Computed values

crystal & space group & case & method & result \\
\hline
Ga$_3$CdAs$_3$Te(10-10) slab & P6$_3$mc, No. 186 & against: TiO2 & DFT (r2SCAN) & E$_{vac}$ − E$_{VBM}$ (semilocal DFT) 4.96 eV; semilocal electron affinity χ = E$_{vac}$ − E$_C$ 4.33 eV \\
ruthenium monoboride & Pmma, No. 51 & - & DFT (r2SCAN) & net magnetic moment μ 0.00 μB/atom \\
Cs2Cu2MgI6 & P21/m & (110) surface & r2SCAN+rVV10 & surface formation energy 0.23 J/m^2 \\
HfZrC & F-43m & (311) surface & DFT (r2SCAN) & surface formation energy 2.36 J/m^2 \\